{"formula": "cyclo[CH(SiI3)CHCHCHCH]* → Cp(ads) + SiI3* on the Si-terminated (110) surface of Mo3Si", "xc": "optB88-vdW//rev-vdW-DF2", "remark": "not checked against measurements", "ΔE of reaction with adsorbates at infinite separation [eV]": -0.60}
{"formula": "Rh single atom + 2 V_S (adjacent, both top layer) in free-standing 1H-WS2 monolayer", "case": "transition state for permeation through the layer", "xc": "r2SCAN+rVV10", "sheet deformation energy [eV]": 5.07}
{"formula": "Mo–F bond scission on electron attachment to gas-phase MoF giving Mo⁻ and neutral F", "xc": "PBE0-D3(BJ)//ωB97X-D3(BJ)", "remark": "not checked against measurements", "0 K thermochemical limit for the reaction [eV]": 4.32}
{"formula": "In-Ga-Zn oxide (amorphous, 4:1:1 metal atomic ratio)", "case": "In atom (neighbours O at 2.11, 2.12, 2.14, 2.19, 2.24 and 2.38 Å; nearest metal In at 3.13 Å; 4.39 Å from the defect) at an O vacancy holding one H (charge 0; as H on metal; the missing O was bonded to 3 In and 1 Zn; nearest metals In at 1.9 Å, Ga at 1.9 Å, In at 2.5 Å, In at 3.0 Å and Zn at 3.0 Å)", "xc": "r²SCAN", "remark": "not checked against measurements; a learned potential made the glass; the structure isn't a minimum in HSE06; it may ionize in a larger cell; this method's Ga and In couplings were 30 to 70% too small in two measured radicals; the isotropic part lacks core polarization; this form is never the stable one in HSE06", "¹¹⁵In Fermi contact hyperfine coupling [MHz]": 37.8, "smallest-magnitude eigenvalue of the In-115 hyperfine matrix [MHz]": 37.1, "principal ¹¹⁵In hyperfine coupling constant of intermediate magnitude [MHz]": 37.4, "largest-magnitude eigenvalue of the In-115 hyperfine matrix [MHz]": 39.0}
{"formula": "In-Ga-Zn oxide (amorphous, 1:1:4 metal atomic ratio)", "case": "O atom (bonded to 4 Zn; 3.17 Å from the defect) at an O vacancy holding two H (charge +2; as one H on metal and a hydroxyl; the missing O was bonded to 4 Zn; nearest metals Zn at 2.0 Å, Zn at 2.3 Å, Zn at 2.3 Å, Zn at 2.3 Å and Zn at 3.5 Å)", "xc": "r²SCAN", "remark": "such values missed their lab check; a learned potential made the glass", "oxygen-17 quadrupolar coupling C_Q [MHz]": -3.11, "EFG asymmetry parameter η": 0.34}
{"formula": "gaseous SbF4", "case": "name: antimony tetrafluoride", "xc": "ωB97M-V//ωB97X-D3(BJ)", "ΔE for cation relaxation from the neutral equilibrium structure [eV]": -1.54, "ΔE for anion relaxation from the neutral equilibrium structure [eV]": -0.97}
{"formula": "wurtzite AlN", "sg": "P63mc", "case": "Cr on Al's site, in its lowest form at each charge", "xc": "HSE", "remark": "not checked against measurements", "Ω_rel for q = -1 with E_F at the valence-band maximum [Å³]": 6.0, "defect relaxation volume in charge state -1 at E_F = E_CBM [Å³]": -1.0, "∂E^f/∂ε_biax, (001) plane, tensile ε > 0, q = -1, E_F = VBM [meV/%]": -260, "strain coefficient of the formation energy for uniaxial stress along [100], tension positive, charge state q = -1, E_F = VBM [meV/%]": -92}
{"formula": "non-crystalline SiO2 with 1 mol of OH per 6 mol of Si (simulation cell Si36O75H6)", "case": "one HCl molecule", "xc": "transition-state theory on r2SCAN+rVV10", "remark": "not checked against measurements; the glass is a bond-switching model; may hold only below about 10^5 Pa; uncertain by an order of magnitude or more; a real film may be far more permeable; in some cells the top is approximate, as no saddle converged, or a lower path may be missing", "base-10 logarithm of the dilute-gas permeability P in mol/(m s Pa) at 25 °C, median across 5 cells": -27.9}
{"formula": "cubic In2O3", "case": "substitutional As on the O site (As_O), relaxed off-site As configuration, +1 charge state", "xc": "r²SCAN", "shortest As–O distance among the neighbors of As and of its initial site [angstrom]": 1.88, "k_stretch(As–O) for the O closest to As among those adjacent to it or to its initial site [eV/Å²]": 13.2, "shortest As–In distance among the neighbors of As and of its initial site [angstrom]": 2.40, "k_stretch(As–In) for the In closest to As among those adjacent to it or to its initial site [eV/Å²]": 13.5, "interatomic distance from As to each of its 2nd to 3rd nearest In among the neighbours of As and of its original site [angstrom]": 2.59, "As–In stretching force constant for the 2nd to 3rd nearest In atoms among the neighbors of As and of its initial site [eV/Å²]": 7.2}
{"formula": "aqueous Si(OH)3-OSiF3 + HF2⁻ reaction (Si–O cleavage, SiO2 cluster model)", "case": "microsolvated by 3 extra waters, 1 mol/L etchant, associative route", "xc": "ωB97M-V/C-PCM//B3LYP-D4", "remark": "this method missed its lab check; the change with temperature is unreliable", "log10 k (Eyring, per bond, k in s⁻¹, 80 °C, 1 M etchant)": 6.7}
{"formula": "reaction CH3C(CH)C(CH2)(CH3)O* + O* → CH3C(C)C(CH2)(CH3)O* + OH* on the Ru(0001) surface", "xc": "r2SCAN+rVV10//rev-vdW-DF2", "remark": "not checked against measurements", "ΔE of reaction with adsorbates at infinite separation [eV]": 0.21}
{"formula": "a free-standing (001) film of 6 cation layers cut from antipolar orthorhombic (Pbca) ZrO2", "case": "indexed on a 10.1 × 5.3 × 5.1 Å cell, at -3% biaxial strain, bare", "xc": "r2SCAN+rVV10", "remark": "not checked against measurements", "in-plane stress σ along the 5.11 Å cell vector (bulk reference at the same strain, + tensile, − compressive) [GPa]": -16.81, "in-plane stress perpendicular to the 5.11 Å cell edge in the bulk crystal at the same strain (tensile positive) [GPa]": -13.51, "magnitude of the in-plane shear stress along the 5.11 Å cell edge in the bulk crystal at the same strain [GPa]": 0.01, "diagonal component of the surface stress tensor along the 5.11 Å cell edge (tension positive) [N/m]": 3.52, "in-plane surface stress normal to the 5.11 Å lattice vector (positive = tensile) [N/m]": 3.20, "absolute shear surface stress along the 5.11 Å lattice vector [N/m]": 0.01}
{"formula": "electron ionization of gaseous AsN with loss of a neutral nitrogen atom to leave As⁺ + 2e⁻", "case": "parent molecule: arsenic mononitride", "xc": "PBE0-D3(BJ)//ωB97X-D3(BJ)", "remark": "an atom's spin-orbit lowering may be too small", "0 K thermochemical limit for the reaction [eV]": 14.35}
{"formula": "MeSH adsorbed on 4H-SiC(0001), with one OH on each top Si atom", "case": "intact molecule, surface coverage 1.02 nm^-2", "xc": "rev-vdW-DF2//r2SCAN+rVV10", "remark": "not checked against measurements; an idealized termination", "adsorption energy (negative if bound) [eV]": -0.28}
{"formula": "orthorhombic HfO2", "sg": "Pca2_1, no. 29", "case": "W hopping between interstitial positions, path: the lowest for long-range travel along one line, charge +2", "xc": "GGA-PBEsol", "remark": "not checked against measurements", "lowest eigenvalue of the saddle-point elastic dipole tensor relative to the orientation-averaged ground state (positive for lattice expansion) [eV]": -24.9, "middle eigenvalue of ΔP = P_saddle − ⟨P_ground state⟩, with ⟨ ⟩ the average over orientations (positive for lattice expansion) [eV]": 4.4, "maximum eigenvalue of the elastic dipole difference P_saddle − ⟨P_gs⟩, with ⟨ ⟩ the average over orientations (positive = expansive) [eV]": 9.0}
{"formula": "intermediate in the aqueous cleavage of the Ge-H bond of GeH(SiH3)(OH)-H (a cluster model of SiGe) by HF", "case": "3 further explicit waters, etchant at 1 mol/L, associative path; at this point: adduct", "xc": "B3LYP-D4/C-PCM", "internuclear distance of the scissile Ge–H bond to the leaving group [angstrom]": 1.531, "Ge–F bond distance (new bond) [angstrom]": 1.902, "∠(new ligand–central atom–leaving group) [deg]": 96}